With DD-r²SCANH, we obtain for a S-on-O substitution (S_{O}) (site 2 of 3) in Pb3Hf2SnO9 [No. 156] (substitution level 1/18) a calculated widest band gap in the vicinity of the Fermi level of 3.228 eV and a calculated HOMO-LUMO energy gap ΔE_HL of 3.228 eV. With optB88-vdW, we obtain for a Rb-on-Sr substitution (Rb_{Sr}) in SrCa3O4 [No. 221] (substitution level 1/8) a calculated widest band gap in the vicinity of the Fermi level of 3.130 eV and a calculated HOMO-LUMO energy gap ΔE_HL of 0.000 eV. With WC, we obtain for a Te-on-Po substitution (Te_{Po}) in Cs2PoCl2Br4 [No. 139] (substitution level 1/4) a calculated widest band gap in the vicinity of the Fermi level of 2.435 eV and a calculated HOMO-LUMO energy gap ΔE_HL of 2.435 eV. When undoped As2Te3 (monoclinic, C2/m) is measured, the band gap is 1.0 eV (0 K). With r²SCAN+D3(BJ), we obtain for Br substituting for Te (6-fold site) in beta-As2Te3 [R-3m] (1 in 21) a calculated widest band gap in the vicinity of the Fermi level of 0.301 eV and a calculated HOMO-LUMO energy gap ΔE_HL of 0.000 eV.